DFT results

Ta at the Σ7 (321)[-111] symmetric tilt grain boundary in fcc Ir, one solute atom per 0.83 nm² by DFT-r2SCAN (remark: this method missed its lab check) => segregation energy at the preferred site with respect to the substitutional position in bulk Ir (negative = exothermic) -0.16 eV
silver at the coincidence-lattice interface of iridium (111) with the oxygen-terminated (0001) face of α-quartz SiO$_2$, most open Ir site, solute density 1/0.83 nm⁻², coincidence cell 13:4, twist 13.9°, ε(SiO$_2$) = -0.4%, -0.4% by DFT-r2SCAN (remark: not checked against measurements; an idealized interface, with no sites tried inside the SiO2; the partner has distorted) => energy of the segregated solute minus that of the solute on a substitutional site in bulk Ir -1.73 eV
interfacial Ag in the Ir(111)/Si$_3$N$_4$(0001) coincidence interface (beta polymorph of Si$_3$N$_4$), A = 1.60 nm² per solute, coincidence lattice of 25:3 surface meshes, azimuthal rotation 30°, Si$_3$N$_4$ strained by 3.2% and 3.2% by RPBE (remark: not checked against measurements; an idealized interface, with no sites tried inside the Si3N4) => segregation energy at the preferred site with respect to the substitutional position in bulk Ir (negative = exothermic) -1.34 eV